Simulation summary

In2Al3Sb4As (R3m) by PBEsol (remark: without LO-TO splitting) → maximum zone-center phonon frequency (no LO-TO splitting) 348 cm^-1
rhombohedral ordered Mg0.6Hg0.4Te (R3m), at 1 GPa by PBEsol (remark: without LO-TO splitting) → maximum zone-center phonon frequency (no LO-TO splitting) 275 cm^-1
orthorhombic Ti5Cu intermetallic (Cmmm), on the lattice of V5Cu by PBEsol (remark: without LO-TO splitting) → maximum zone-center phonon frequency (no LO-TO splitting) 320 cm^-1
rhombohedral gold silver chloride (AuAgCl6) (R-3), -0.5% biaxial strain in the (0001) plane by PBEsol+D3(BJ)-ATM (remark: without LO-TO splitting) → maximum zone-center phonon frequency (no LO-TO splitting) 315 cm^-1
tetragonal BaAlAu2Zn intermetallic (I-4m2) by PBEsol (remark: without LO-TO splitting) → maximum zone-center phonon frequency (no LO-TO splitting) 235 cm^-1
rhombohedral potassium cobalt telluride (KCoTe2) (R3m) by PBEsol (remark: without LO-TO splitting) → maximum zone-center phonon frequency (no LO-TO splitting) 233 cm^-1
cubic rubidium palladium hydride (Rb2PdH6) (Fm-3m), +0.8% uniaxial strain along [110] by r2SCAN (remark: without LO-TO splitting) → maximum zone-center phonon frequency (no LO-TO splitting) 1966 cm^-1
V2Nb2CN (P3m1) by r2SCAN (remark: without LO-TO splitting) → maximum zone-center phonon frequency (no LO-TO splitting) 639 cm^-1
hexagonal NiAg2Sn2 intermetallic (P-6m2) by PET-OMat-S (machine-learned potential) (remark: without LO-TO splitting) → maximum zone-center phonon frequency (no LO-TO splitting) 192 cm^-1
Rh3In (Pm-3m), on the lattice of Pt3In by HISS (remark: without LO-TO splitting) → maximum zone-center phonon frequency (no LO-TO splitting) 192 cm^-1
tetragonal Ga3BAs4 (P-4m2) by HSE06 (remark: without LO-TO splitting) → maximum zone-center phonon frequency (no LO-TO splitting) 594 cm^-1
Ba3Sc2Cu2O5Te2 (I4/mmm) by BEEF-vdW (remark: without LO-TO splitting) → maximum zone-center phonon frequency (no LO-TO splitting) 697 cm^-1
trigonal Pt2Al3 intermetallic (P-3m1) by HSE06 (remark: without LO-TO splitting) → maximum zone-center phonon frequency (no LO-TO splitting) 360 cm^-1
rhombohedral Ga5InBAs7 (R3m), -3% uniaxial strain along [0001] by PET-OMAD-S+D3(BJ) (machine-learned potential) (remark: without LO-TO splitting) → maximum zone-center phonon frequency (no LO-TO splitting) 646 cm^-1
Zr4GeC2P (P-6m2) by PBEsol (remark: without LO-TO splitting) → maximum zone-center phonon frequency (no LO-TO splitting) 535 cm^-1
hcp Cd (P63/mmc), -0.75% uniaxial strain along [11-20] by PBEsol (remark: without LO-TO splitting) → maximum zone-center phonon frequency (no LO-TO splitting) 116 cm^-1
rhombohedral RbBrF2 (R-3m), -1.5% biaxial strain in the (0001) plane by r²SCAN+D3(BJ) (remark: without LO-TO splitting) → maximum zone-center phonon frequency (no LO-TO splitting) 461 cm^-1
Ga4AlP4As (I-4m2) by r2SCAN (remark: without LO-TO splitting) → maximum zone-center phonon frequency (no LO-TO splitting) 457 cm^-1
cubic Ag2Al intermetallic (Fm-3m) by PBEsol (remark: without LO-TO splitting) → maximum zone-center phonon frequency (no LO-TO splitting) 270 cm^-1
tetragonal ordered Mg0.5Zn0.5Hf0.25Zr1.75 (I4mm) by MACE-MPA-0 (machine-learned potential) (remark: without LO-TO splitting) → maximum zone-center phonon frequency (no LO-TO splitting) 228 cm^-1
tetragonal La2RhGa intermetallic (P4/mmm) by PBEsol (remark: without LO-TO splitting) → maximum zone-center phonon frequency (no LO-TO splitting) 134 cm^-1
ZrSn2S3Se3 (P3m1), +1% biaxial strain in the (0001) plane by rVV10 (remark: without LO-TO splitting) → maximum zone-center phonon frequency (no LO-TO splitting) 294 cm^-1
tetragonal FeRh3Al2 intermetallic (P4/mmm) by PBEsol (remark: without LO-TO splitting) → maximum zone-center phonon frequency (no LO-TO splitting) 383 cm^-1
monoclinic Ag6AsPS8 (Pm) by CHGNet 0.3.0 (machine-learned potential) (remark: without LO-TO splitting) → maximum zone-center phonon frequency (no LO-TO splitting) 377 cm^-1
monoclinic SnZnPbMgTe4 (P2/m), on the lattice of MgPbCdSnTe4 by PET-MAD-S 1.6 (machine-learned potential) (remark: without LO-TO splitting) → maximum zone-center phonon frequency (no LO-TO splitting) 175 cm^-1
RbTlO (R3m) by r2SCAN (remark: without LO-TO splitting) → maximum zone-center phonon frequency (no LO-TO splitting) 346 cm^-1
cubic Mn2CoSn intermetallic (F-43m), -1.2% uniaxial strain along [111] by r2SCAN (remark: without LO-TO splitting) → maximum zone-center phonon frequency (no LO-TO splitting) 255 cm^-1
MgTiCuZn (F-43m), +2% biaxial strain in the (110) plane by HSE06 (remark: without LO-TO splitting) → maximum zone-center phonon frequency (no LO-TO splitting) 286 cm^-1
LiLa2CuO2Se2 (P-4m2) by MACE-MPA-0 (machine-learned potential) (remark: without LO-TO splitting) → maximum zone-center phonon frequency (no LO-TO splitting) 450 cm^-1
rhombohedral ordered In0.375Ga0.625P0.25As0.75 (R3m), +2.4% shear strain between [1-100] and [0001] by PET-OMAD-S (machine-learned potential) (remark: without LO-TO splitting) → maximum zone-center phonon frequency (no LO-TO splitting) 348 cm^-1
tetragonal ordered YGa0.5Al0.5 (P4/mmm) by HSE06 (remark: without LO-TO splitting) → maximum zone-center phonon frequency (no LO-TO splitting) 230 cm^-1
rhombohedral perovskite lanthanum gallate, +3.6% uniaxial strain along [1-100], other dimensions held by PBEsol (remark: without LO-TO splitting) → maximum zone-center phonon frequency (no LO-TO splitting) 653 cm^-1